With ωB97M-V/SMD//B3LYP-D4, we obtain for the aqueous cleavage of the Si-N bond of Si(NH2)3-NH2 (a cluster model of silicon nitride) by OH⁻ (6 further explicit waters, etchant at 1 mol/L, associative path) (remark: this method missed its lab check) an E_el(reactant complex) − E_el(separated reactants) of -41.7 kJ mol⁻¹, an electronic energy of TS1 (Si–O bond formation) relative to the isolated reactants of -7.4 kJ mol⁻¹, an electronic energy of formation of the first intermediate (adduct) from the isolated reactants of -46.1 kJ mol⁻¹, an electronic energy of TS2 (H transfer) relative to the separated reactants of -32.4 kJ mol⁻¹, an electronic energy of the adduct intermediate IM2 with respect to the separated reactants of -65.8 kJ mol⁻¹ and an electronic energy of adduct INT3 minus the sum of the electronic energies of the isolated reactants of -67.4 kJ mol⁻¹.
With ωB97M-V/SMD//B3LYP-D4, we obtain for Si–N bond cleavage in SiF₃-N(CH₃)SiH₃ (a cluster model of SiCN) by OH⁻ in aqueous solution (3 additional explicit water molecules, 1 M etchant, associative mechanism) (remark: this method missed its lab check) an E_el(reactant complex) − E_el(separated reactants) of -26.4 kJ mol⁻¹, a relative electronic energy of TS1 (Si–O formation and H transfer, separated reactants set to zero) of -23.3 kJ mol⁻¹, an electronic energy of formation of the first intermediate (adduct) from the isolated reactants of -152.2 kJ mol⁻¹, an electronic energy of TS2 (H transfer) relative to the separated reactants of -87.0 kJ mol⁻¹, an electronic energy of the adduct intermediate IM2 with respect to the separated reactants of -96.8 kJ mol⁻¹ and a TS3 electronic energy (H transfer, vs. free reactants) of -96.0 kJ mol⁻¹.
With ωB97M-V/SMD//B3LYP-D4, we obtain for Al–O bond cleavage in AlCl₂(H₂O)-OAl(OH)₂(H₂O) (a cluster model of Al₂O₃) by H₂O₂ in aqueous solution with the reagent's O–O bond left intact (3 extra explicit H2O, [etchant] = 1 M, incoming ligand coordinates to the metal first) (remark: this method missed its lab check; includes the metal's uptake of water; the metal may hold too few waters; forms with a further bridge, which can be much lower, were left out) an E_el(reactant complex) − E_el(separated reactants) of -113.5 kJ mol⁻¹, a relative electronic energy of TS1 (Al–O formation and H transfer, separated reactants set to zero) of -74.8 kJ mol⁻¹, a ΔE_el of the intermediate vs. separated reactants (scissile bond intact, new non-aqua ligand on the metal) of -105.8 kJ mol⁻¹, a ΔE_elec of the Al–O bond-breaking transition state TS2 vs. separated reactants of -58.5 kJ mol⁻¹ and an electronic energy of the product complex relative to the isolated reactants of -79.8 kJ mol⁻¹.
With ωB97M-V/SMD//B3LYP-D4, we obtain for the cleavage of the Si–N bond of the silicon nitride cluster model Si(OH)₃-NHSiH₃ by H₃PO₄ in aqueous solution (4 additional explicit water molecules, 1 M etchant, associative mechanism) (remark: this method missed its lab check) an E_el(reactant complex) − E_el(separated reactants) of -47.6 kJ mol⁻¹, an electronic energy of TS1 (Si–O bond formation) relative to the isolated reactants of -32.9 kJ mol⁻¹, an electronic energy of the intermediate (IM, adduct) relative to the separated-reactant asymptote of -75.0 kJ mol⁻¹, a ΔE_elec of the Si–N bond-breaking transition state TS2 vs. separated reactants of -48.6 kJ mol⁻¹ and an electronic energy of the product complex relative to the isolated reactants of -104.6 kJ mol⁻¹.